Computed values

IrCu (space group #129) was studied in PET-OMAD-S (machine-learned potential), where its lowest Γ-point phonon frequency excluding acoustic modes (imaginary reported as negative) equals 118.7 1/cm.

Ba5Au2O8 (space group #139) was studied in PBEsol, where its direction-averaged hole mass mh (harmonic mean) equals 1.702 m_e, its polycrystalline shear modulus in the Voigt-Reuss-Hill approximation equals 34.76 GPa, its VRH-averaged elastic modulus E equals 92.42 GPa, its elastic constant C11 equals 132.2 GPa and its elastic constant C12 equals 104.5 GPa.

K3ClBr2 (space group #164) (under an applied pressure of 1 GPa) was studied in r²SCAN+D4, where its computed electronic band gap equals 5.3 eV.

ScZrCoZn (space group #99) (+1.5% [001]/[100] shear strain) was studied in PBEsol, where its net magnetic moment μ equals 0.1 μB/atom.

Within r²SCAN, CsRbHOCl (space group #1) ((001)-plane biaxial strain: +1.5%) is found to have a cell volume per atom of 28 A^3/atom.

Within r²SCAN, SrAl2Te4 (space group #97) ((001)-plane biaxial strain: -2.25%) is found to have a lattice strain Δd/d0 of the (001) planes of 0.945 %.

Within r²SCAN, YScCu2O2Se2 (space group #99) is found to have an ε(0) of 28.

InBi2AsTa4O16 (space group #1) was studied in PBEsol, where its K0 equals 117 GPa.

Sc3Ru2Si (space group #123) was studied in PET-OMat-S (machine-learned potential), where its elastic constant C44 equals 59.10 GPa, its Poisson's ratio (Voigt–Reuss–Hill average) equals 0.296, its longitudinal sound velocity vl (polycrystalline) equals 5.828 km/s, its polycrystalline shear wave velocity equals 3.138 km/s and its ΘD (elastic) equals 406.6 K.

Li2AgAuTiS4 (space group #23) was studied in LDA, where its cell volume per atom equals 19 A^3/atom.

B2NP (space group #122) ((001)-plane biaxial strain: -3.6%) was studied in HSE06, where its computed electronic band gap equals 3.0 eV.

Mg3Zr2 (space group #166) ((0001)-plane biaxial strain: +3%) was studied in HISS, where its cell volume per atom equals 25 A^3/atom.